Relaxed structures from a DFT study of Rh(acac)(cod) adsorbed on Rh(211) precovered with 7.3 CO per nm²

They can include metastable forms and reference structures, such as a clean host or a free molecule. Learned potentials proposed many of the starting structures, and made any amorphous part.

A slab (C26H19O15Rh121), relaxed in rev-vdW-DF2 with the first 60 atoms held:
181
Lattice="13.4753 0 0 -2.6951 13.2031 0 0 0 30" pbc="T T F"
Rh 6.738 0 6
Rh -0.27 1.32 6
Rh 6.199 2.641 6
Rh -0.808 3.961 6
Rh 5.66 5.281 6
Rh -1.347 6.601 6
Rh 5.121 7.922 6
Rh -1.887 9.242 6
Rh 4.582 10.562 6
Rh -2.426 11.883 6
Rh 2.156 0.44 6.778
Rh 8.624 1.76 6.778
Rh 1.617 3.081 6.778
Rh 8.085 4.401 6.778
Rh 1.078 5.721 6.778
Rh 7.546 7.042 6.778
Rh 0.539 8.362 6.778
Rh 7.007 9.682 6.778
Rh 0 11.002 6.778
Rh 6.468 12.323 6.778
Rh 11.05 0.88 7.556
Rh 4.043 2.2 7.556
Rh 10.511 3.521 7.556
Rh 3.504 4.841 7.556
Rh 9.972 6.161 7.556
Rh 2.965 7.482 7.556
Rh 9.433 8.802 7.556
Rh 2.426 10.122 7.556
Rh 8.894 11.443 7.556
Rh 1.887 12.763 7.556
Rh 0 0 8.334
Rh 6.468 1.32 8.334
Rh -0.539 2.641 8.334
Rh 5.929 3.961 8.334
Rh -1.078 5.281 8.334
Rh 5.39 6.601 8.334
Rh -1.617 7.922 8.334
Rh 4.851 9.242 8.334
Rh -2.156 10.562 8.334
Rh 4.312 11.883 8.334
Rh 8.894 0.44 9.112
Rh 1.887 1.76 9.112
Rh 8.355 3.081 9.112
Rh 1.347 4.401 9.112
Rh 7.816 5.721 9.112
Rh 0.808 7.042 9.112
Rh 7.277 8.362 9.112
Rh 0.27 9.682 9.112
Rh 6.738 11.002 9.112
Rh -0.269 12.323 9.112
Rh 4.312 0.88 9.89
Rh 10.78 2.2 9.89
Rh 3.773 3.521 9.89
Rh 10.241 4.841 9.89
Rh 3.234 6.161 9.89
Rh 9.702 7.482 9.89
Rh 2.695 8.802 9.89
Rh 9.163 10.122 9.89
Rh 2.156 11.443 9.89
Rh 8.624 12.763 9.89
Rh 6.731 0.003 10.634
Rh 13.203 1.322 10.645
Rh 6.182 2.645 10.637
Rh 12.114 6.601 10.65
Rh 5.108 7.918 10.64
Rh 4.573 10.561 10.639
Rh 11.039 11.878 10.65
Rh 12.657 3.958 10.66
Rh 5.635 5.279 10.667
Rh 11.567 9.246 10.655
Rh 2.131 0.433 11.408
Rh 8.611 1.757 11.394
Rh 1.604 3.09 11.411
Rh 8.061 4.415 11.404
Rh 1.064 5.712 11.414
Rh 7.524 7.045 11.411
Rh 0.51 8.364 11.405
Rh 6.985 9.688 11.423
Rh -0.021 10.995 11.404
Rh 6.439 12.294 11.44
Rh 11.052 0.882 12.181
Rh 4.046 2.196 12.213
Rh 10.509 3.517 12.197
Rh 3.481 4.834 12.234
Rh 9.975 6.174 12.2
Rh 2.964 7.492 12.206
Rh 9.434 8.826 12.24
Rh 2.426 10.11 12.175
Rh 8.888 11.452 12.225
Rh 1.89 12.751 12.191
Rh 11.82 7.932 12.935
Rh 6.461 1.321 12.96
Rh 12.352 5.303 13.05
Rh 4.851 9.236 13.013
Rh 4.302 11.883 13.004
Rh 10.735 13.186 12.951
Rh 12.907 2.605 13.07
Rh 5.96 3.955 13.098
Rh 5.418 6.614 13.109
Rh 11.302 10.572 13.114
Rh 8.83 0.448 13.749
Rh 8.319 3.052 13.73
Rh 7.826 5.739 13.746
Rh 7.272 8.386 13.689
Rh 1.857 1.727 13.778
Rh 1.294 4.394 13.809
Rh 0.763 7.077 13.79
Rh 0.247 9.698 13.842
Rh 6.72 11.011 13.798
Rh -0.29 12.325 13.805
Rh 8.646 12.799 14.442
Rh 4.31 0.849 14.475
Rh 10.213 4.806 14.537
Rh 2.681 8.862 14.463
Rh 2.228 11.494 14.532
Rh 10.713 2.221 14.555
Rh 3.759 3.51 14.641
Rh 3.188 6.183 14.617
Rh 9.751 7.496 14.565
Rh 9.068 10.126 14.574
C 0.441 2.725 14.877
C -0.156 5.576 14.867
C -1.155 10.82 14.925
C 5.703 3.727 15.081
C 5.068 6.66 15.073
C 8.687 1.778 15.309
C 0.464 8.346 15.338
C 2.366 0.493 15.365
Rh 4.462 10.438 15.546
C 8.864 5.916 15.616
H 4.795 12.925 15.642
O 6.603 10.785 15.9
O 0.115 2.682 16.019
O -0.499 5.495 16
H 5.315 0.528 16.103
C 10.727 3.652 16.052
O 6.333 3.761 16.075
O 5.642 6.803 16.097
C 10.512 8.108 16.14
O -1.485 10.773 16.069
C 2.769 12.591 16.264
O 7.977 13.176 16.348
O 8.35 1.786 16.443
C 3.328 3.253 16.436
C 2.633 6.163 16.393
C 7.699 10.218 16.424
C 4.221 12.342 16.378
O 2.086 0.459 16.517
O 0.231 8.251 16.49
C 8.904 10.982 16.62
O 8.406 5.838 16.707
H 6.916 8.226 16.75
C 8.985 12.43 16.703
H 2.713 8.72 16.872
H 0.958 10.31 16.961
C 3.008 9.749 17.122
H 12.983 0.863 17.192
O 10.878 3.563 17.205
O 10.927 8.308 17.199
H 9.695 10.469 17.171
C 7.519 8.985 17.254
H 0.953 12.557 17.449
O 2.343 6.178 17.509
H 8.476 8.545 17.545
C 1.838 10.605 17.543
C 1.964 12.135 17.465
H -2.489 12.439 17.509
C 10.074 13.043 17.52
O 3.136 3.102 17.56
C 4.322 9.88 17.619
H 5.968 12.51 17.566
H 4.911 8.96 17.681
C 4.899 12.343 17.745
H 7.005 9.278 18.186
H 7.238 0.01 18.324
H 2.449 12.544 18.369
C 4.705 11.027 18.53
H 1.6 10.314 18.586
H 9.703 13.099 18.56
H 5.63 10.783 19.071
H 3.921 11.138 19.299

A slab (C26H19O15Rh121), relaxed in rev-vdW-DF2 with the first 60 atoms held:
181
Lattice="13.4753 0 0 -2.6951 13.2031 0 0 0 30" pbc="T T F"
Rh 6.738 0 6
Rh -0.27 1.32 6
Rh 6.199 2.641 6
Rh -0.808 3.961 6
Rh 5.66 5.281 6
Rh -1.347 6.601 6
Rh 5.121 7.922 6
Rh -1.887 9.242 6
Rh 4.582 10.562 6
Rh -2.426 11.883 6
Rh 2.156 0.44 6.778
Rh 8.624 1.76 6.778
Rh 1.617 3.081 6.778
Rh 8.085 4.401 6.778
Rh 1.078 5.721 6.778
Rh 7.546 7.042 6.778
Rh 0.539 8.362 6.778
Rh 7.007 9.682 6.778
Rh 0 11.002 6.778
Rh 6.468 12.323 6.778
Rh 11.05 0.88 7.556
Rh 4.043 2.2 7.556
Rh 10.511 3.521 7.556
Rh 3.504 4.841 7.556
Rh 9.972 6.161 7.556
Rh 2.965 7.482 7.556
Rh 9.433 8.802 7.556
Rh 2.426 10.122 7.556
Rh 8.894 11.443 7.556
Rh 1.887 12.763 7.556
Rh 0 0 8.334
Rh 6.468 1.32 8.334
Rh -0.539 2.641 8.334
Rh 5.929 3.961 8.334
Rh -1.078 5.281 8.334
Rh 5.39 6.601 8.334
Rh -1.617 7.922 8.334
Rh 4.851 9.242 8.334
Rh -2.156 10.562 8.334
Rh 4.312 11.883 8.334
Rh 8.894 0.44 9.112
Rh 1.887 1.76 9.112
Rh 8.355 3.081 9.112
Rh 1.347 4.401 9.112
Rh 7.816 5.721 9.112
Rh 0.808 7.042 9.112
Rh 7.277 8.362 9.112
Rh 0.27 9.682 9.112
Rh 6.738 11.002 9.112
Rh -0.269 12.323 9.112
Rh 4.312 0.88 9.89
Rh 10.78 2.2 9.89
Rh 3.773 3.521 9.89
Rh 10.241 4.841 9.89
Rh 3.234 6.161 9.89
Rh 9.702 7.482 9.89
Rh 2.695 8.802 9.89
Rh 9.163 10.122 9.89
Rh 2.156 11.443 9.89
Rh 8.624 12.763 9.89
Rh 13.203 1.312 10.642
Rh 6.19 2.641 10.646
Rh 12.657 3.962 10.628
Rh 5.639 5.278 10.643
Rh 12.11 6.6 10.649
Rh 5.113 7.92 10.641
Rh 11.04 11.882 10.649
Rh 11.567 9.243 10.656
Rh 4.575 10.559 10.652
Rh 4.032 13.198 10.656
Rh 2.136 0.434 11.423
Rh 8.608 1.76 11.41
Rh 1.599 3.074 11.395
Rh 8.062 4.405 11.415
Rh 1.066 5.727 11.396
Rh 7.527 7.025 11.438
Rh 0.521 8.359 11.423
Rh 6.986 9.675 11.409
Rh -0.036 10.998 11.422
Rh 6.443 12.32 11.411
Rh 11.054 0.871 12.194
Rh 4.055 2.187 12.194
Rh 10.527 3.532 12.196
Rh 3.501 4.839 12.186
Rh 9.973 6.133 12.222
Rh 2.975 7.492 12.194
Rh 9.434 8.777 12.215
Rh 2.41 10.121 12.204
Rh 8.898 11.452 12.199
Rh 1.877 12.762 12.215
Rh -0.531 2.666 12.955
Rh 5.913 3.983 12.964
Rh -1.062 5.267 12.974
Rh 5.375 6.608 12.983
Rh 4.863 9.207 12.989
Rh 11.261 10.555 12.972
Rh 13.437 0.014 13.103
Rh 6.424 1.349 13.074
Rh 11.82 7.903 13.08
Rh 4.26 11.842 13.081
Rh 1.868 1.798 13.729
Rh 8.365 3.111 13.724
Rh 1.325 4.403 13.678
Rh 7.255 8.352 13.748
Rh 8.852 0.446 13.793
Rh 7.767 5.699 13.769
Rh 0.786 7.023 13.753
Rh 0.198 9.7 13.839
Rh 6.711 10.977 13.756
Rh -0.347 12.302 13.866
Rh 10.846 2.179 14.499
Rh 9.64 7.451 14.456
Rh 9.097 10.111 14.519
Rh 4.297 0.869 14.577
Rh 3.756 3.534 14.555
Rh 3.218 6.13 14.553
Rh 2.729 8.813 14.552
Rh 2.155 11.436 14.604
Rh 8.615 12.729 14.598
Rh 10.299 4.81 14.684
C 7.473 1.683 14.842
C 5.317 12.08 14.846
C 0.998 0.338 14.898
C -0.621 8.081 14.868
C 11.854 3.654 15.384
C -0.327 10.945 15.367
O 7.139 5.427 15.785
H 5.47 8.35 15.831
C 2.451 7.365 15.943
C 9.472 11.476 15.93
O 0.71 0.481 16.039
C 10.945 0.889 16.042
O 7.181 1.688 15.999
C 3.634 2.139 16.007
C 3.748 4.888 16.041
O -0.888 7.95 16.018
C 2.832 10.119 16.05
H 6.658 10.398 16.041
O 5.051 12.046 16.006
O -0.703 3.794 16.111
C 2.158 12.858 16.083
O 9.827 7.089 16.457
Rh 8.036 8.215 16.535
O -0.602 10.873 16.504
C 9.285 4.682 16.589
C 7.828 4.823 16.645
C 10.179 5.82 16.735
C 5.946 8.554 16.803
C 6.625 9.777 16.939
O 2.014 7.29 17.03
O 9.974 11.489 16.988
O 3.273 2.067 17.118
O 10.77 0.931 17.203
H 9.627 3.817 17.169
O 3.908 4.914 17.204
O 3.089 10.145 17.19
O 2.332 12.904 17.235
H -1.239 6.183 17.311
H 5.225 6.714 17.553
H 7.129 3.135 17.7
C 11.322 5.734 17.712
C 7.142 4.23 17.834
H 6.108 4.581 17.912
C 5.437 7.716 17.942
H 11.521 4.704 18.021
H 6.846 11.612 18.008
C 6.813 10.537 18.238
H 4.467 8.118 18.29
H 9.732 8.713 18.5
C 8.64 8.804 18.543
H 11.032 6.324 18.599
C 7.873 7.623 18.61
H 8.415 6.672 18.656
H 7.704 4.433 18.759
H 5.916 10.387 18.859
H 8.869 10.899 18.853
C 8.099 10.136 18.994
C 6.441 7.609 19.106
H 6.251 6.677 19.66
H 6.295 8.431 19.823
H 7.904 10.085 20.081
